First-principles data

HSE06 (partly with r2SCAN force constants) + T-matrix and Boltzmann transport predicts that the tungsten interstitial (Wᵢ) in aluminium nitride (neutral defects, 1 × 10²⁰ cm⁻³, 300 K, RTA) (remark: the same calculation in r2SCAN missed its lab check; from a small supercell, whose images affect the defect strongly) has a phonon frequency at 50% cumulative lattice thermal conductivity of 3.3 THz and a phonon mean free path (MFP) at which cumulative κ reaches 50% of the total of 70 nm. r2SCAN + T-matrix and Boltzmann transport predicts that Sc on C's site in 3C-SiC (F-43m) (charge +1, Sc relaxed off the site, like an interstitial beside a vacancy, no free-carrier scattering, 1e20 defects/cm³, 300 K, relaxation-time approximation) (remark: this method missed its lab check on dopants that give free carriers; the defect's scattering is probably a little low; may not be converged in the phonon mesh) has a phonon frequency at 50% cumulative lattice thermal conductivity of 1.9 THz and a phonon mean free path (MFP) at which cumulative κ reaches 50% of the total of 4300 nm. PBEsol (partly with r2SCAN force constants) + T-matrix and Boltzmann transport gives a gold substitutional on magnesium (Au_{Mg}) in magnesium monoxide (RTA at 300 K, q = +1, S = 2/2, n_def = 1×10²⁰ cm⁻³, without phonon–carrier scattering) (remark: the same calculation in r2SCAN missed its lab check on dopants that give free carriers; the defect's scattering is probably a little low; leaves out scattering by the defect's spin or reorientation) a phonon frequency at 50% cumulative lattice thermal conductivity of 7.1 THz and a phonon mean free path (MFP) at which cumulative κ reaches 50% of the total of 19 nm. r2SCAN + T-matrix and Boltzmann transport gives a bromine substitutional on oxygen (Br_{O}) in alpha-aluminum(III) oxide (R3̄c) (BTE-RTA, T = 300 K, q = +1, n_def = 1e20 cm⁻³, carrier-phonon scattering not included) (remark: this method missed its lab check on dopants that give free carriers; the defect's scattering is probably a little low) a phonon frequency at 50% cumulative lattice thermal conductivity of 4.1 THz and a phonon mean free path (MFP) at which cumulative κ reaches 50% of the total of 49 nm. r2SCAN + T-matrix and Boltzmann transport predicts that a phosphorus substitutional on silicon (P_{Si}) in zinc-blende Ge₀.₅Si₀.₅ (ordered host, 1×10²⁰ defects per cm³ in charge state +1, at 300 K, within the RTA, excluding free-carrier scattering) (remark: this method missed its lab check on dopants that give free carriers; the real, disordered material conducts heat much less well) has a phonon frequency at 50% cumulative lattice thermal conductivity of 2.0 THz and a phonon mean free path (MFP) at which cumulative κ reaches 50% of the total of 840 nm. HSE06 (partly with r2SCAN force constants) + T-matrix and Boltzmann transport gives an antimony substitutional on boron (Sb_{B}) in zinc-blende boron monophosphide (neutral defects, 1 × 10²⁰ cm⁻³, 300 K, RTA) (remark: the same calculation in r2SCAN missed its lab check; rough, as its electronic state depends on the k-points) a phonon frequency at 50% cumulative lattice thermal conductivity of 5.8 THz and a phonon mean free path (MFP) at which cumulative κ reaches 50% of the total of 110 nm. PBEsol (partly with r2SCAN force constants) + T-matrix and Boltzmann transport gives a tungsten substitutional on boron (W_{B}) in boron nitride (F4̄3m) (RTA at 300 K, q = +1, S = 2/2, n_def = 1×10²⁰ cm⁻³, without phonon–carrier scattering) (remark: the same calculation in r2SCAN missed its lab check on dopants that give free carriers; the defect's scattering is probably a little low; leaves out scattering by the defect's spin or reorientation; from a small supercell, whose images affect the defect strongly) a phonon frequency at 50% cumulative lattice thermal conductivity of 12 THz and a phonon mean free path (MFP) at which cumulative κ reaches 50% of the total of 84 nm. r2SCAN + T-matrix and Boltzmann transport predicts that the iron interstitial (Feᵢ) in beta-gallium sesquioxide (RTA at 300 K, q = +1, S = 3/2, n_def = 1×10²⁰ cm⁻³, without phonon–carrier scattering) (remark: this method missed its lab check on dopants that give free carriers; the defect's scattering is probably a little low; leaves out scattering by the defect's spin or reorientation; rough, as an atom is too loosely held to be harmonic) has a phonon frequency at 50% cumulative lattice thermal conductivity of 2.2 THz and a phonon mean free path (MFP) at which cumulative κ reaches 50% of the total of 59 nm.